DFT results

* Hf3VMoC5 in Cm: DFT-r2SCAN volume 11 Å3/atom
* Si1 Ta1 Zr1 in P6̄2m, #189: DFT-HSE06 volume 18 Å3/atom
* Br6 Cs2 Hg1 Pd1 in I4/mmm, #139, -3% uniaxial strain along [100], other dimensions held: PET-OMat-S (machine-learned potential) E(ε) − E(0) 1.863 meV per atom, longitudinal stress in uniaxial tension (+) or compression (−) -0.604 GPa
* C2ClNO in P-1: r2SCAN50 calculated VBM–CBM gap 8.1 eV
* Cu2 Hg1 S1 Se3 Sn1 in Cm, #8, -1% uniaxial strain along [001]: PET-OMat-S+D3(BJ) (machine-learned potential) volume 23 Å3/atom
* Al1 Au1 Li1 Sc1 in F4̄3m, #216: BEEF-vdW GH 53.35 GPa, E_VRH 133.0 GPa, elastic tensor component C11 125.0 GPa, elastic tensor component C12 68.68 GPa, elastic tensor component C44 81.72 GPa
* Ge2 Hf1 Si1 in Amm2, #38: r2SCAN+rVV10 volume 22 Å3/atom
* C1 Zr2 in P3̄m1, #164: MN15-L density of states within about 0.2 eV of the Fermi energy 0.616 states/eV per atom, ⟨vF⟩ 2.988 10⁵ m/s
* Ag1 Al6 Co5 in Cmmm, #65: DFT-PBEsol magnetic moment per atom 0.2 μ_B/atom
* Co1 Ga2 Hg1 Sr1 in P4/mmm, #123: DFT-r2SCAN volume 21 Å3/atom
* O1 Sc4 in Cmce, #64, +1.2% shear strain between [001] and [010]: DFT-r2SCAN density of states within about 0.2 eV of the Fermi energy 1.583 states/eV per atom, E(ε) − E(0) 0.301 meV per atom, τ_shear 0.441 GPa
* LiFeC2O6 in R-3: DFT-PBEsol (remark: not the ground state; without LO-TO splitting) highest-frequency Γ mode without LO–TO splitting 1383 cm⁻¹
* Fe1 Ni3 in Pmmn, #59, -3% biaxial strain in the (001) plane: SevenNet-0 (machine-learned potential) E(ε) − E(0) 16.77 meV per atom, direction-averaged in-plane stress σip (positive for tension) -8.579 GPa
* TiSnPtSe6 in Cm: r2SCAN+rVV10 formation energy per atom -0.7 eV per atom
* Ag2 Cu1 In2 in P3̄m1, #164: vdW-DF2 density of states within about 0.2 eV of the Fermi energy 0.245 states/eV per atom
* Ir3 Sn7 in Im3̄m, #229: DFT-r2SCAN density of states within about 0.4 eV of the Fermi energy 0.242 states/eV per atom
* Nb5 Ta1 in P6̄2m, #189, on the lattice of Hf5Ta: DFT-r2SCAN calculated VBM–CBM gap 0.0 eV
* ordered Al₀.₅Ga₀.₅N in P3̄m1, #164: optPBE-vdW volume 9 Å3/atom
* FeNiAl2 in P4/mmm: DFT-PBEsol mass per unit volume 6.059 g/cm3, ⟨dNN⟩ 2.452 Å, unit-cell parameter a 2.870 Å, cell length c 5.607 Å, Ni-site bond length averaged over the 8 nearest neighbours 2.495 Å
* CHN in I4mm: optB88-vdW volume 13 Å3/atom
* Al2 Cu1 Ni3 in P3m1, #156, -2.4% biaxial strain in the (11-20) plane: DFT-PBEsol volume 12 Å3/atom
* Cl2 I2 K2 Mg1 in I4/mmm, #139, at 1.5 GPa: DFT-r2SCAN onset energy of strong light absorption (abs. coeff. 10/μm) 5.824 eV, reflectivity at 589 nm 8.971 %, refractive index at a wavelength of 589 nm 1.855, extinction coefficient at 589 nm 0.000, refractive index at a wavelength of 193 nm 2.769, extinction coefficient at 193 nm 0.407
* Na1 Sb1 Sn1 in P6₃mc, #186, on the lattice of NaGeSb: DFT-HSE06 calculated VBM–CBM gap 0.4 eV
* ordered Ga₀.₅Al₀.₅Bi in Pmm2, #25, +1.5% biaxial strain in the (001) plane: DFT-r2SCAN (remark: doubtful) E(ε) − E(0) 2.938 meV per atom
* ZrCo5 in F-43m: DFT-PBEsol unit-cell parameter a 6.626 Å, mass per unit volume 8.811 g/cm3, ⟨dNN⟩ 2.465 Å, minimum pair distance r_min around Co sites 2.324 Å
* Ag2 Co5 Cu1 in Cmmm, #65: DFT (LDA) density of states within about 0.2 eV of the Fermi energy 1.254 states/eV per atom, electron spin polarization in an energy window around EF -75.29 %, GH 71.94 GPa, E_VRH 193.5 GPa, maximum site-projected spin moment 1.630 μ_B, magnetocrystalline anisotropy K per atom (K > 0 for an easy axis) 0.088 meV per atom
* C₅H₅I₃GaN in P2₁/c, #14, on the lattice of C5H5Br3GaN: r2SCAN+D3(BJ) compression modulus 23 GPa
* Cd1 Cu2 S2 Se2 Sn1 in Amm2, #38: rMS-RPBEl (remark: doubtful: it includes the strain energy of another functional's geometry) formation energy per atom -0.3 eV per atom
* Ti4PbSiN2 in P-6m2, on the lattice of Ti4SnSiN2: BEEF-vdW density of states within about 0.2 eV of the Fermi energy 0.668 states/eV per atom
* O4 Pb2 Sn1 in I4/mmm, #139, on the lattice of Ba2SnO4: DFT (LDA) calculated lowest direct bandgap 1.991 eV
* Hf2CoIr2NiAl2 in P-4m2: r2SCAN+SOC magnetic moment per atom 0.1 μ_B/atom
* N4 Nb1 Ti1 V2 in P4/mmm, #123, -2% biaxial strain in the (110) plane: DFT-r2SCAN volume 9 Å3/atom